Simulation summary

Compound; Space group; Case; Theory; Result
VCr3Rh12; P4/mmm; -; r2SCAN meta-GGA; "shortest Rh–Rh bond length 2.65 Å; d_NN(V–Rh) 2.65 Å; d_NN(Cr–Rh) 2.66 Å"
Cu5ZnGa2; P4/mmm; -; r2SCAN meta-GGA; "ε′(633 nm) -1.9; ε_2 at 633 nm 5.1"
C10H10Br2CdN2; Pnnm; -; r²SCAN+rVV10 shifted to the HSE06 gap; "refractive index extrapolated to infinite wavelength 1.78; ε_∞ 3.18; refractive index at 589 nm 1.83; long-wavelength birefringence 0.241; birefringence (λ = 589 nm) 0.267; Abbe's number 27"
AcRh2Al5; Immm; -; r2SCAN meta-GGA; g(E_F) 0.40 per eV per atom
MnInBr3; Pnma; -; r²SCAN+U+rVV10; "largest sphere-integrated spin magnetisation 4.52 Bohr magnetons; average spin splitting within 1 eV below the valence band maximum 0.008 eV; average spin splitting in the lowest 1 eV of unoccupied states 0.005 eV; energy of the most stable non-altermagnetic spin configuration with respect to the most stable altermagnetic one 0.2 meV per magnetic atom"
Zr5Au3S; P63/mcm; -; r2SCAN meta-GGA; "elastic stiffness C11 241 GPa; elastic stiffness C12 101 GPa; elastic stiffness C13 98.2 GPa; elastic stiffness C33 188 GPa; elastic stiffness C44 42.5 GPa"
CaY2Cu9; R-3m; -; r2SCAN meta-GGA; "average partial charge on calcium by Bader partitioning 1.38 e; average partial charge on yttrium by Bader partitioning 1.51 e; average partial charge on copper by Bader partitioning -0.49 e"
Mn2Ni9Sb; P4/mmm; -; r2SCAN meta-GGA; ΔH_f -0.16 eV per atom
ReTcO6; Fm-3m; -; r2SCAN meta-GGA; "average partial charge on rhenium by Bader partitioning 3.04 e; average partial charge on technetium by Bader partitioning 2.60 e; average partial charge on oxygen by Bader partitioning -0.94 e"
Sc4GeC2Sb; P-6m2; -; r2SCAN meta-GGA; "electric field gradient V_zz at Ge -25.6 ×10²¹ V/m²; germanium electric field gradient (EFG) asymmetry parameter 0.00; Ge NQCC (absolute value) 122 MHz; highest Ge NQR frequency 20.3 MHz; electric field gradient V_zz at C 0.43 ×10²¹ V/m²; carbon electric field gradient (EFG) asymmetry parameter 0.00"
KCuMnBr5; C2/c; -; r²SCAN+U+rVV10; ΔH_f -1.08 eV per atom
YTaSi; P4/nmm; -; r2SCAN meta-GGA; "average partial charge on yttrium by Bader partitioning 1.51 e; average partial charge on tantalum by Bader partitioning 0.42 e; average partial charge on silicon by Bader partitioning -1.93 e"
CrRhAs; P-62m; -; r2SCAN meta-GGA; "reflectivity at 450 nm 46 %; reflectivity at 550 nm 50 %; reflectivity at 633 nm 50 %; reflectivity at 650 nm 50 %"
Sr3IrSn3; C2/m; 193Ir Mössbauer spectrum; r2SCAN meta-GGA; Ir isomer shift relative to Ir metal -0.03 mm/s
Ni2RuInB; P4/mmm; -; r2SCAN meta-GGA; "imaginary part of the interband dielectric function at 3 eV 9.0; imaginary part of the interband dielectric function at 5 eV 7.8"
CaPdCuZn; R3m; -; r2SCAN meta-GGA; "Pd NQCC (absolute value) 132 MHz; highest Pd NQR frequency 39.5 MHz; electric field gradient V_zz at Cu 5.77 ×10²¹ V/m²; copper electric field gradient (EFG) asymmetry parameter 0.00; Cu NQCC (absolute value) 30.7 MHz; highest Cu NQR frequency 15.3 MHz"